{"compound": "Mg-Hf-Cu compound Mg2HfCu9", "space_group": "R-3m", "system": "platinum substituting for copper (site 1 of 3), sublattice concentration 1/36", "method": "WC", "remark": "doubtful: it includes the strain energy of another functional's geometry", "substitutional energy [eV]": -1.0}
{"compound": "Zr4Co7Ge6 (zirconium cobalt germanide)", "space_group": "Im-3m", "system": "neutral zirconium on the cobalt site (6-fold site), 34-atom simulation cell, with respect to the elemental phases", "method": "DFT-r2SCAN", "formation energy E_f [eV]": 0.9}
{"compound": "Ni4Zn", "system": "(110) film, about 12 Å thick ({210} on the underlying cubic axes)", "method": "HISS", "remark": "doubtful", "electron work function [eV]": 4.0}
{"compound": "Lu2SnCl2", "space_group": "P-3m1", "system": "sheet, 2 layers", "method": "r²SCAN+D3(BJ)", "average nearest-neighbour interatomic distance [Å]": 2.815, "thickness between the outermost atoms [Å]": 15.70, "mean interlayer d-spacing [Å]": 9.242}
{"compound": "Sr-Pd-Al compound SrPd2Al", "space_group": "Pmmn", "system": "(010)-oriented surface, thickness t = 6.9 Å", "method": "DFT-HSE06", "electron work function [eV]": 3.4}
{"compound": "Ba2GeTe4", "space_group": "P2_1/m", "method": "DFT-HSE06", "atomic volume [Å³ per atom]": 39}
{"compound": "ScAl5N6 (scandium aluminum nitride)", "space_group": "P31m", "system": "neutral aluminum-site vacancy (site 2 of 2), 36-atom simulation cell, with respect to the elemental phases", "method": "MACE-MPA-0+D3(BJ) (machine-learned potential)", "formation energy E_f [eV]": 7.9}
{"compound": "SrMgZn2F8 (strontium magnesium zinc fluoride)", "space_group": "Cmmm", "system": "(010)-oriented surface, thickness t = 3.5 Å", "method": "DFT-HSE06", "E_vac − E_VBM [eV]": 8.2}
{"compound": "HfVGe (hafnium vanadium germanide)", "space_group": "P4/nmm", "system": "(001)-oriented surface, thickness t = 21.6 Å", "method": "DFT-HSE06", "electronic density of states near the Fermi level (within about 0.2 eV) [states/eV per atom]": 0.535}
{"compound": "CaCu2As2 (calcium copper arsenide)", "space_group": "P-3m1", "system": "(11-20)-oriented surface, thickness t = 4.0 Å", "method": "DFT-HSE06", "electronic density of states near the Fermi level (within about 0.2 eV) [states/eV per atom]": 0.434}
{"compound": "Heusler HfCo2Ga", "system": "neutral gallium-site vacancy, supercell size: 32 atoms", "method": "DFT-r2SCAN", "mean radial displacement of the defect's first coordination shell (positive outward) [Å]": 0.028, "maximum host-atom displacement [Å]": 0.046}
{"compound": "Co-Ni-Ga compound Co2NiGa3", "space_group": "P4/mmm", "system": "(110)-oriented surface, thickness t = 3.9 Å", "method": "DFT-PBEsol", "electron work function [eV]": 4.8}